1. Cu₅Rh in P4/mmm, no. 123, (110) face, slab thickness = 5.5 Å: r2SCAN (remark: doubtful) near-Fermi-level density of states (DOS, window half-width ≈ 0.2 eV) 0.791 states/eV per atom